Relaxed structures from a DFT study of these cases:
- H2 adsorbed on TiN(111), with a full layer of O in the places of the next N, and H on one O in three, carrying the product of O-H* + WF6 → O-WF5* + HF
- the reaction WF5* + H2 → WHF4* + HF on TiN(111), with a full layer of O in the places of the next N, and H on one O in three, carrying the product of O-H* + WF6 → O-WF5* + HF

They can include metastable forms and reference structures, such as a clean host or a free molecule. Learned potentials proposed many of the starting structures, and made any amorphous part.

A slab (F5H3N36O24Ti48W, net moment 0.7 μB), relaxed in r2SCAN+rVV10 with the first 48 atoms held:
117
Lattice="10.3475 0 0 -5.1737 8.9612 0 0 0 30" pbc="T T F"
O 1.725 0 6
O 6.898 0 6
O -0.862 1.494 6
O 4.312 1.494 6
O 1.725 2.987 6
O 6.898 2.987 6
O -0.862 4.481 6
O 4.312 4.481 6
O -3.449 5.974 6
O 1.725 5.974 6
O -0.862 7.468 6
O 4.312 7.468 6
Ti 3.449 0 6.95
Ti 8.623 0 6.95
Ti 0.862 1.494 6.95
Ti 6.036 1.494 6.95
Ti -1.725 2.987 6.95
Ti 3.449 2.987 6.95
Ti 0.862 4.481 6.95
Ti 6.036 4.481 6.95
Ti -1.725 5.974 6.95
Ti 3.449 5.974 6.95
Ti -4.312 7.468 6.95
Ti 0.862 7.468 6.95
N 0 0 8.17
N 5.174 0 8.17
N 2.587 1.494 8.17
N 7.761 1.494 8.17
N 0 2.987 8.17
N 5.174 2.987 8.17
N -2.587 4.481 8.17
N 2.587 4.481 8.17
N 0 5.974 8.17
N 5.174 5.974 8.17
N -2.587 7.468 8.17
N 2.587 7.468 8.17
Ti 1.725 0 9.389
Ti 6.898 0 9.389
Ti -0.862 1.494 9.389
Ti 4.312 1.494 9.389
Ti 1.725 2.987 9.389
Ti 6.898 2.987 9.389
Ti -0.862 4.481 9.389
Ti 4.312 4.481 9.389
Ti -3.449 5.974 9.389
Ti 1.725 5.974 9.389
Ti -0.862 7.468 9.389
Ti 4.312 7.468 9.389
N 3.453 0.002 10.612
N 0.862 1.498 10.614
N 6.033 1.493 10.613
N 3.451 2.988 10.61
N 8.618 2.985 10.611
N 0.856 4.48 10.612
N 6.033 4.476 10.612
N -1.728 5.977 10.612
N 3.448 5.975 10.615
N -4.303 7.469 10.612
N 0.867 7.468 10.613
N 3.448 8.955 10.61
Ti 2.589 1.492 11.832
Ti 7.758 1.481 11.836
Ti -0.015 2.991 11.828
Ti -2.584 4.484 11.826
Ti 2.575 4.472 11.816
Ti -0.003 5.983 11.846
Ti 5.178 5.983 11.819
Ti -2.571 7.484 11.844
Ti 0.003 8.949 11.823
Ti 5.171 8.957 11.831
Ti 5.168 2.981 11.852
Ti 2.586 7.465 11.852
N 6.892 0.001 13.074
N -0.851 1.504 13.059
N 4.312 1.499 13.064
N 1.73 2.989 13.07
N 6.889 2.995 13.056
N -0.851 4.465 13.064
N 4.313 4.469 13.063
N 1.73 5.985 13.062
N 6.893 5.967 13.068
N -0.876 7.469 13.065
N 4.298 7.467 13.064
N -3.446 8.944 13.057
Ti 3.459 0.045 14.221
Ti 0.904 1.429 14.238
Ti 8.554 2.979 14.247
Ti -1.69 5.912 14.242
Ti 3.488 5.914 14.242
Ti 0.804 7.468 14.232
Ti 8.666 0.059 14.252
Ti 6.063 1.511 14.268
Ti 3.438 2.987 14.348
Ti 6.045 4.471 14.342
Ti 0.895 4.558 14.253
Ti 5.961 7.456 14.256
O 0.005 -0.001 15.244
O 2.577 1.497 15.236
O 7.776 1.483 15.233
O 5.163 2.987 15.24
O -2.588 4.482 15.247
O 2.581 4.472 15.249
O -0.006 5.976 15.25
O 5.18 5.964 15.246
O -2.6 7.457 15.34
O 2.602 7.459 15.345
O 0.002 2.986 15.376
O 5.177 0.01 15.506
H 0.002 2.98 16.341
H -2.428 7.485 16.304
H 2.435 7.465 16.308
W 5.159 0.172 17.533
F 1.275 7.739 17.537
F 3.919 1.534 17.553
F 6.478 1.469 17.574
F -1.388 7.806 17.555
F 5.164 0.029 19.386

A slab (F5H5N36O24Ti48W, net moment 0.7 μB), relaxed in r2SCAN+rVV10 with the first 48 atoms held:
119
Lattice="10.3475 0 0 -5.1737 8.9612 0 0 0 30" pbc="T T F"
O 1.725 0 6
O 6.898 0 6
O -0.862 1.494 6
O 4.312 1.494 6
O 1.725 2.987 6
O 6.898 2.987 6
O -0.862 4.481 6
O 4.312 4.481 6
O -3.449 5.974 6
O 1.725 5.974 6
O -0.862 7.468 6
O 4.312 7.468 6
Ti 3.449 0 6.95
Ti 8.623 0 6.95
Ti 0.862 1.494 6.95
Ti 6.036 1.494 6.95
Ti -1.725 2.987 6.95
Ti 3.449 2.987 6.95
Ti 0.862 4.481 6.95
Ti 6.036 4.481 6.95
Ti -1.725 5.974 6.95
Ti 3.449 5.974 6.95
Ti -4.312 7.468 6.95
Ti 0.862 7.468 6.95
N 0 0 8.17
N 5.174 0 8.17
N 2.587 1.494 8.17
N 7.761 1.494 8.17
N 0 2.987 8.17
N 5.174 2.987 8.17
N -2.587 4.481 8.17
N 2.587 4.481 8.17
N 0 5.974 8.17
N 5.174 5.974 8.17
N -2.587 7.468 8.17
N 2.587 7.468 8.17
Ti 1.725 0 9.389
Ti 6.898 0 9.389
Ti -0.862 1.494 9.389
Ti 4.312 1.494 9.389
Ti 1.725 2.987 9.389
Ti 6.898 2.987 9.389
Ti -0.862 4.481 9.389
Ti 4.312 4.481 9.389
Ti -3.449 5.974 9.389
Ti 1.725 5.974 9.389
Ti -0.862 7.468 9.389
Ti 4.312 7.468 9.389
N 3.453 0.002 10.612
N 0.862 1.498 10.614
N 6.033 1.493 10.614
N 3.451 2.988 10.61
N 8.618 2.984 10.611
N 0.856 4.48 10.612
N 6.033 4.476 10.612
N -1.728 5.977 10.612
N 3.448 5.975 10.615
N -4.303 7.469 10.612
N 0.867 7.469 10.612
N 3.449 8.955 10.61
Ti 2.589 1.492 11.833
Ti 7.758 1.482 11.837
Ti -0.016 2.991 11.827
Ti -2.584 4.484 11.826
Ti 2.576 4.472 11.815
Ti -0.003 5.984 11.846
Ti 5.178 5.983 11.819
Ti -2.571 7.484 11.844
Ti 0.003 8.948 11.824
Ti 5.171 8.958 11.831
Ti 5.168 2.981 11.852
Ti 2.586 7.465 11.852
N 6.892 0.001 13.074
N -0.851 1.504 13.06
N 4.312 1.499 13.064
N 1.731 2.988 13.068
N 6.889 2.995 13.058
N -0.852 4.465 13.062
N 4.313 4.469 13.062
N 1.73 5.986 13.06
N 6.893 5.967 13.068
N -0.876 7.469 13.065
N 4.298 7.467 13.063
N -3.446 8.944 13.058
Ti 3.458 0.045 14.221
Ti 0.902 1.429 14.241
Ti 0.895 4.557 14.248
Ti -1.689 5.912 14.24
Ti 3.488 5.914 14.241
Ti 0.805 7.467 14.232
Ti 8.665 0.059 14.253
Ti 6.063 1.509 14.268
Ti 8.555 2.978 14.25
Ti 6.046 4.471 14.342
Ti 5.961 7.455 14.255
Ti 3.439 2.987 14.35
O 2.577 1.498 15.236
O 7.776 1.483 15.233
O 5.162 2.987 15.241
O -2.587 4.482 15.248
O 2.581 4.472 15.248
O 5.18 5.963 15.246
O -5.169 8.959 15.244
O -0.006 5.974 15.25
O -2.6 7.457 15.341
O 2.602 7.458 15.344
O 0.002 2.989 15.37
O 5.177 0.007 15.505
H 0.024 3.033 16.336
H -2.429 7.476 16.305
H 2.434 7.464 16.306
W 5.16 0.161 17.534
F 1.294 7.74 17.54
F -1.363 7.771 17.55
F 3.897 1.503 17.563
F 6.462 1.473 17.573
H 0.328 4.56 17.77
H 0.779 4.034 18.046
F 5.162 0.018 19.388

A slab (F5H5N36O24Ti48W, net moment 0.7 μB), relaxed in r2SCAN+rVV10 with the first 48 atoms held:
119
Lattice="10.3475 0 0 -5.1737 8.9612 0 0 0 30" pbc="T T F"
O 1.725 0 6
O 6.898 0 6
O -0.862 1.494 6
O 4.312 1.494 6
O 1.725 2.987 6
O 6.898 2.987 6
O -0.862 4.481 6
O 4.312 4.481 6
O -3.449 5.974 6
O 1.725 5.974 6
O -0.862 7.468 6
O 4.312 7.468 6
Ti 3.449 0 6.95
Ti 8.623 0 6.95
Ti 0.862 1.494 6.95
Ti 6.036 1.494 6.95
Ti -1.725 2.987 6.95
Ti 3.449 2.987 6.95
Ti 0.862 4.481 6.95
Ti 6.036 4.481 6.95
Ti -1.725 5.974 6.95
Ti 3.449 5.974 6.95
Ti -4.312 7.468 6.95
Ti 0.862 7.468 6.95
N 0 0 8.17
N 5.174 0 8.17
N 2.587 1.494 8.17
N 7.761 1.494 8.17
N 0 2.987 8.17
N 5.174 2.987 8.17
N -2.587 4.481 8.17
N 2.587 4.481 8.17
N 0 5.974 8.17
N 5.174 5.974 8.17
N -2.587 7.468 8.17
N 2.587 7.468 8.17
Ti 1.725 0 9.389
Ti 6.898 0 9.389
Ti -0.862 1.494 9.389
Ti 4.312 1.494 9.389
Ti 1.725 2.987 9.389
Ti 6.898 2.987 9.389
Ti -0.862 4.481 9.389
Ti 4.312 4.481 9.389
Ti -3.449 5.974 9.389
Ti 1.725 5.974 9.389
Ti -0.862 7.468 9.389
Ti 4.312 7.468 9.389
N 3.453 0.002 10.612
N 0.862 1.498 10.614
N 6.033 1.493 10.614
N 3.45 2.988 10.61
N 8.618 2.985 10.611
N 0.856 4.48 10.613
N 6.033 4.476 10.612
N -1.728 5.977 10.612
N 3.448 5.975 10.615
N -4.302 7.469 10.612
N 0.867 7.468 10.613
N 3.448 8.955 10.609
Ti 2.589 1.491 11.833
Ti 7.758 1.482 11.836
Ti -0.016 2.991 11.827
Ti -2.584 4.485 11.826
Ti 2.575 4.472 11.816
Ti -0.004 5.984 11.848
Ti 5.177 5.983 11.818
Ti -2.571 7.484 11.845
Ti 0.003 8.949 11.824
Ti 5.171 8.957 11.831
Ti 5.168 2.981 11.851
Ti 2.586 7.465 11.852
N 6.892 0.001 13.073
N -0.851 1.504 13.059
N 4.312 1.498 13.064
N 1.73 2.989 13.069
N 6.89 2.995 13.056
N -0.852 4.465 13.064
N 4.313 4.47 13.062
N 1.73 5.985 13.061
N 6.894 5.967 13.068
N -0.876 7.47 13.067
N 4.298 7.467 13.062
N -3.445 8.944 13.058
Ti 3.46 0.046 14.225
Ti 0.903 1.428 14.239
Ti 8.554 2.979 14.248
Ti -1.688 5.912 14.243
Ti 3.488 5.915 14.244
Ti 0.806 7.467 14.231
Ti 8.665 0.058 14.252
Ti 6.064 1.51 14.267
Ti 3.439 2.987 14.349
Ti 6.046 4.471 14.34
Ti 0.896 4.558 14.252
Ti 5.961 7.457 14.251
O 2.576 1.499 15.235
O 7.776 1.482 15.233
O 5.162 2.987 15.24
O -2.589 4.483 15.249
O 2.582 4.472 15.249
O 5.18 5.963 15.246
O -5.17 8.96 15.243
O -0.004 5.976 15.25
O -2.602 7.457 15.343
O 2.602 7.46 15.342
O 0.002 2.986 15.376
O 5.185 0.015 15.506
H 0.004 2.981 16.341
H -2.475 7.459 16.311
H 2.426 7.483 16.305
W 5.176 0.183 17.529
F -1.294 7.76 17.546
F 3.878 1.498 17.559
F 6.441 1.525 17.556
H 6.001 6.743 17.645
F 1.364 7.806 17.552
H -3.949 7.1 18.164
F 5.171 0.051 19.383

A slab (F5H3N36O24Ti48W, net moment 0.8 μB), relaxed in r2SCAN+rVV10 with the first 48 atoms held:
117
Lattice="10.3475 0 0 -5.1737 8.9612 0 0 0 30" pbc="T T F"
O 1.725 0 6
O 6.898 0 6
O -0.862 1.494 6
O 4.312 1.494 6
O 1.725 2.987 6
O 6.898 2.987 6
O -0.862 4.481 6
O 4.312 4.481 6
O -3.449 5.974 6
O 1.725 5.974 6
O -0.862 7.468 6
O 4.312 7.468 6
Ti 3.449 0 6.95
Ti 8.623 0 6.95
Ti 0.862 1.494 6.95
Ti 6.036 1.494 6.95
Ti -1.725 2.987 6.95
Ti 3.449 2.987 6.95
Ti 0.862 4.481 6.95
Ti 6.036 4.481 6.95
Ti -1.725 5.974 6.95
Ti 3.449 5.974 6.95
Ti -4.312 7.468 6.95
Ti 0.862 7.468 6.95
N 0 0 8.17
N 5.174 0 8.17
N 2.587 1.494 8.17
N 7.761 1.494 8.17
N 0 2.987 8.17
N 5.174 2.987 8.17
N -2.587 4.481 8.17
N 2.587 4.481 8.17
N 0 5.974 8.17
N 5.174 5.974 8.17
N -2.587 7.468 8.17
N 2.587 7.468 8.17
Ti 1.725 0 9.389
Ti 6.898 0 9.389
Ti -0.862 1.494 9.389
Ti 4.312 1.494 9.389
Ti 1.725 2.987 9.389
Ti 6.898 2.987 9.389
Ti -0.862 4.481 9.389
Ti 4.312 4.481 9.389
Ti -3.449 5.974 9.389
Ti 1.725 5.974 9.389
Ti -0.862 7.468 9.389
Ti 4.312 7.468 9.389
N 3.454 0.002 10.612
N 0.863 1.497 10.614
N 6.033 1.493 10.613
N 3.45 2.988 10.61
N 8.618 2.984 10.612
N 0.856 4.479 10.612
N 6.032 4.476 10.612
N -1.727 5.978 10.612
N 3.448 5.976 10.615
N -4.303 7.471 10.612
N 0.867 7.469 10.613
N 3.449 8.955 10.61
Ti 10.345 0 11.835
Ti 2.588 1.492 11.834
Ti 7.757 1.479 11.836
Ti -0.016 2.987 11.827
Ti 5.168 2.98 11.85
Ti -2.586 4.486 11.822
Ti 2.576 4.477 11.818
Ti -0.001 5.982 11.845
Ti 5.179 5.985 11.818
Ti -2.573 7.484 11.842
Ti 0.003 8.95 11.828
Ti 2.586 7.465 11.852
N 6.891 0 13.077
N -0.85 1.506 13.062
N 4.314 1.498 13.065
N 1.731 2.985 13.069
N 6.889 2.993 13.055
N -0.855 4.465 13.06
N 4.313 4.474 13.06
N 1.733 5.984 13.061
N 6.894 5.969 13.068
N -0.875 7.465 13.065
N 4.296 7.468 13.065
N -3.447 8.945 13.058
Ti 3.461 0.042 14.221
Ti 8.662 0.064 14.249
Ti 0.907 1.425 14.248
Ti 8.552 2.977 14.244
Ti 0.901 4.547 14.244
Ti -1.693 5.909 14.249
Ti 3.484 5.913 14.249
Ti 0.81 7.459 14.232
Ti 6.061 1.503 14.274
Ti 3.441 2.979 14.342
Ti 6.042 4.478 14.337
Ti 5.963 7.46 14.252
O 7.764 1.493 15.242
O 5.167 2.998 15.22
O 2.583 4.468 15.246
O 7.756 4.481 15.245
O -0.01 5.955 15.219
O 5.179 5.967 15.245
O -5.171 8.96 15.247
O 2.589 1.499 15.252
O -2.599 7.46 15.349
O 0.001 2.986 15.376
O 2.596 7.465 15.369
O -0.008 8.935 15.484
H 0.003 2.987 16.341
H -2.527 7.637 16.312
H 2.574 7.606 16.331
F 7.078 0.019 17.522
F 4.912 1.752 17.52
F 0.227 7.063 17.536
W 0.009 8.901 17.537
F -1.879 8.557 17.565
F 0.007 8.932 19.398

A slab (F4H4N36O24Ti48W, net moment 1 μB), relaxed in r2SCAN+rVV10 with the first 48 atoms held:
117
Lattice="10.3475 0 0 -5.1737 8.9612 0 0 0 30" pbc="T T F"
O 1.725 0 6
O 6.898 0 6
O -0.862 1.494 6
O 4.312 1.494 6
O 1.725 2.987 6
O 6.898 2.987 6
O -0.862 4.481 6
O 4.312 4.481 6
O -3.449 5.974 6
O 1.725 5.974 6
O -0.862 7.468 6
O 4.312 7.468 6
Ti 3.449 0 6.95
Ti 8.623 0 6.95
Ti 0.862 1.494 6.95
Ti 6.036 1.494 6.95
Ti -1.725 2.987 6.95
Ti 3.449 2.987 6.95
Ti 0.862 4.481 6.95
Ti 6.036 4.481 6.95
Ti -1.725 5.974 6.95
Ti 3.449 5.974 6.95
Ti -4.312 7.468 6.95
Ti 0.862 7.468 6.95
N 0 0 8.17
N 5.174 0 8.17
N 2.587 1.494 8.17
N 7.761 1.494 8.17
N 0 2.987 8.17
N 5.174 2.987 8.17
N -2.587 4.481 8.17
N 2.587 4.481 8.17
N 0 5.974 8.17
N 5.174 5.974 8.17
N -2.587 7.468 8.17
N 2.587 7.468 8.17
Ti 1.725 0 9.389
Ti 6.898 0 9.389
Ti -0.862 1.494 9.389
Ti 4.312 1.494 9.389
Ti 1.725 2.987 9.389
Ti 6.898 2.987 9.389
Ti -0.862 4.481 9.389
Ti 4.312 4.481 9.389
Ti -3.449 5.974 9.389
Ti 1.725 5.974 9.389
Ti -0.862 7.468 9.389
Ti 4.312 7.468 9.389
N 3.452 0.003 10.611
N 0.861 1.498 10.613
N 6.033 1.494 10.612
N 3.451 2.989 10.611
N 8.618 2.985 10.612
N 0.856 4.478 10.612
N 6.034 4.477 10.612
N -1.728 5.977 10.613
N 3.45 5.974 10.613
N -4.304 7.47 10.611
N 0.867 7.467 10.611
N 3.448 8.956 10.609
Ti 10.344 0.002 11.834
Ti 2.584 1.493 11.828
Ti 7.758 1.484 11.833
Ti -0.017 2.989 11.83
Ti 5.171 2.98 11.849
Ti -2.585 4.485 11.829
Ti 2.575 4.478 11.821
Ti -0.001 5.981 11.843
Ti 5.18 5.984 11.819
Ti -2.576 7.484 11.839
Ti 2.589 7.462 11.846
Ti 0.001 8.951 11.823
N 6.892 0.004 13.069
N -0.851 1.507 13.062
N 4.314 1.499 13.063
N 1.73 2.986 13.069
N 6.888 2.991 13.061
N -0.855 4.467 13.066
N 4.313 4.474 13.062
N 1.735 5.981 13.057
N 6.895 5.968 13.07
N -0.877 7.463 13.061
N 4.298 7.467 13.062
N -3.447 8.946 13.056
Ti 3.474 0.043 14.221
Ti 8.662 0.058 14.246
Ti 0.908 1.425 14.247
Ti 8.549 2.973 14.249
Ti 0.897 4.551 14.246
Ti 0.813 7.458 14.221
Ti 6.056 1.491 14.289
Ti 3.44 2.98 14.346
Ti 6.042 4.475 14.339
Ti -1.691 5.911 14.258
Ti 3.482 5.917 14.254
Ti 5.965 7.458 14.251
O 0.003 0 15.243
O 2.588 1.499 15.247
O 5.163 2.991 15.229
O 2.583 4.469 15.247
O 7.757 4.481 15.249
O -0.002 5.973 15.239
O 5.179 5.967 15.244
O 7.76 1.481 15.25
O -2.6 7.465 15.35
O 2.597 7.466 15.347
O 0.001 2.985 15.377
O -0.005 8.935 15.403
H 0.005 2.984 16.342
H -2.543 7.67 16.311
H 2.516 7.658 16.311
F 5.212 1.569 17.594
F 1.908 8.498 17.578
F -1.934 8.592 17.56
W -0.011 8.697 17.622
F -0.058 6.877 17.866
H -0.018 8.926 19.296
